DFT results

| formula | space group | system | theory | remark | result |
|---|---|---|---|---|---|
| TaSi2C3 | P3m1 | - | GGA-PBE | - | density of electronic states g(E) within roughly 0.2 eV on either side of the Fermi level 0.395 states/eV per atom; polarization-averaged intraband plasma energy 2.658 eV; Drude ħω_p (ab-plane component) 2.547 eV; Drude plasma energy ħω_p along the c axis 2.868 eV; ρ × λ (directional average) 20.04 10⁻¹⁶ Ω m²; in-plane ρλ product 24.37 10⁻¹⁶ Ω m² |
| BaPtSn | P6̄m2 | - | LAK | - | density of electronic states g(E) within roughly 0.2 eV on either side of the Fermi level 0.773 states/eV per atom; mean carrier speed at the Fermi energy 4.504 10⁵ m/s |
| simple cubic antimony | - | - | WC | doubtful | density of electronic states g(E) within roughly 0.2 eV on either side of the Fermi level 0.510 states/eV per atom |
| B2 HfCo | Pm-3m | on the lattice of HfRu | GGA-PBE | - | density of electronic states g(E) within roughly 0.2 eV on either side of the Fermi level 0.489 states/eV per atom; mean carrier speed at the Fermi energy 4.931 10⁵ m/s; spin polarization ratio near the Fermi energy 62.93 %; largest local magnetic moment (spin contribution) 1.288 Bohr magnetons |
| IrPt₂NiSi₂ | R3̄m | - | r2SCAN+rVV10 | - | density of electronic states g(E) within roughly 0.2 eV on either side of the Fermi level 0.560 states/eV per atom |
| SiGe₇ | Cm | at p = 2 GPa | GFN1-xTB (tight binding) | - | density of electronic states g(E) within roughly 0.2 eV on either side of the Fermi level 0.044 states/eV per atom |
| Ti₃NbN₄ | Pm3̄m | - | GGA-PBE | - | density of electronic states g(E) within roughly 0.2 eV on either side of the Fermi level 0.425 states/eV per atom |
| zinc diselenide (ZnSe₂) | P3̄m1 | - | DFT-LDA | - | density of electronic states g(E) within roughly 0.2 eV on either side of the Fermi level 0.625 states/eV per atom; mean carrier speed at the Fermi energy 7.088 10⁵ m/s; energy difference ΔE vs. the pyrite-type (Pa-3) polymorph 189.1 meV atom⁻¹ |
| RuFe₂Ni | P4/mmm | +3% axial strain in the [001] direction | GGA-PBE | - | density of electronic states g(E) within roughly 0.2 eV on either side of the Fermi level 1.463 states/eV per atom; mean carrier speed at the Fermi energy 2.016 10⁵ m/s; spin polarization ratio near the Fermi energy -18.22 %; largest local magnetic moment (spin contribution) 2.383 Bohr magnetons |
| fluorite-type lutetium dihydride | Fm3̄m | - | optB88-vdW | - | density of electronic states g(E) within roughly 0.2 eV on either side of the Fermi level 0.197 states/eV per atom; mean carrier speed at the Fermi energy 7.056 10⁵ m/s |
| Mg7Mn | Fm-3m | - | r2SCAN+rVV10 | not the ground state | density of electronic states g(E) within roughly 0.2 eV on either side of the Fermi level 0.560 states/eV per atom; spin polarization ratio near the Fermi energy -27.61 %; largest local magnetic moment (spin contribution) 4.170 Bohr magnetons |
| NbTaS₂Se₂ | P3m1 | under biaxial strain of +1.5% in the (0001) plane | GGA-PBE | - | density of electronic states g(E) within roughly 0.2 eV on either side of the Fermi level 0.844 states/eV per atom |